Calculated properties

| crystal | symmetry | system | theory | remark | result |
|---|---|---|---|---|---|
| Na2SnCl4 | Cmmm, orthorhombic | - | GGA-PBEsol | - | V/N 26 Å³ per atom |
| (010)-oriented Nb3Pd surface | Cmmm, orthorhombic | 4.4 Å thick film | PBEsol+DMFT | - | largest lasting magnetic moment of any d shell in the paramagnetic regime 0.161 μB; maximum short-time (τ = 0) d-shell moment 1.773 μB; mass enhancement m*/m 1.143 |
| Nb5Sn | C2/m, monoclinic | - | HSE | - | D(E) averaged from about 0.4 eV below to about 0.4 eV above EF 0.634 states/eV per atom |
| TiTaW2 | F-43m | (110) surface, 9.0 Å film | N12 | doubtful: it includes the strain energy of another functional's geometry | surface energy σ 2.8 J m⁻² |
| W3SnS7Se | P3m1 | neutral W vacancy (site 2 of 3), 36-atom cell, from the pure elements | r²SCAN+SOC | doubtful: it includes the strain energy of another functional's geometry | formation energy E_f 5.2 eV |
| (010)-oriented Ti2Ni surface | Cmcm, orthorhombic | 8.6 Å thick film | HSE | doubtful: it includes the strain energy of another functional's geometry | surface energy σ 2.5 J m⁻² |
| L21 NbCo2Al | - | - | PBEsol+DMFT | - | largest lasting magnetic moment of any d shell in the paramagnetic regime 0.551 μB; maximum short-time (τ = 0) d-shell moment 1.706 μB; mass enhancement m*/m 2.016 |
| Co3NiAg2Al15 | Cm, monoclinic | - | EAM (force field) | doubtful: it relaxed to a cell whose proportions differ from the given one's by over 8% | VRH shear modulus G 37.68 GPa; VRH Young's modulus 100.2 GPa; highest zone-center phonon frequency of the computed cell 301.2 1/cm; ΔE_mix vs. R3m CoNiAl5 and R3m CoAgAl5 3.917 meV atom⁻¹; Poisson's ratio νH in the Hill approximation 0.329; polycrystalline longitudinal elastic wave velocity vl 5.833 km s⁻¹ |
| (110)-oriented Mg4Ag5Bi surface | P4/mmm, tetragonal | 9.5 Å thick film | GGA-PBEsol | - | calculated Eg 0.0 eV |
| MgV2O2F8 | C2/m, monoclinic | 2D sheet, 1 monolayer | HSE06+D3(BJ) | - | EA 5.7 eV |
| (010)-oriented MgY3Ir2RhZn2 surface | Amm2, orthorhombic | 18.5 Å thick film | GGA-PBEsol | - | surface energy σ 1.6 J m⁻² |
| Ba2CN2I2 | C2/m | (010) surface, 4.7 Å film | vdW-DF2 | - | ionisation energy 5.6 eV |
| ZrO2 | P42/nmc | Pt substituting for Zr, 1 in 16 | r²SCAN | - | energy of substitution 10.5 eV |
| TiTa2Ru4Al | P4/mmm, tetragonal | - | PET-MAD-S 1.6 (machine-learned potential) | - | min. optical phonon freq. at Γ (imag. as negative) 61.57 1/cm |
| Y2MoWAs6 | Pm, monoclinic | - | r²SCAN | - | volumetric mass density 5.006 g/cc; average nearest-neighbor distance 2.496 Å; lattice parameter a 7.370 Å; cell parameter along the b axis 4.257 Å; cell length c 10.11 Å; angle β between the conventional lattice vectors a and c 108.4 ° |
| BiTe2Br4 | P-1 | - | r²SCAN+D3(BJ) | - | calculated largest Eg near the Fermi energy 1.137 eV; calculated energy of the lowest unoccupied state relative to the highest occupied state 1.137 eV |